DFT results

a-InGaZnO4 (low density, 5.53 g/cc), O atom (bonded to 3 Ga; 2.71 Å from the defect) at an O vacancy holding one H (charge -1; as H on metal; the missing O was bonded to 1 In, 1 Ga and 1 Zn; nearest metals Ga at 1.8 Å, Zn at 1.9 Å, In at 2.6 Å, Ga at 2.8 Å and Ga at 3.4 Å); r2SCAN (remark: such values missed their lab check; a learned potential made the glass; metals trap two of the electrons, and in HSE06 such forms are almost never as stable as charge +1); quadrupole coupling C_Q of ¹⁷O: 5.06 MHz; field-gradient asymmetry η: 0.18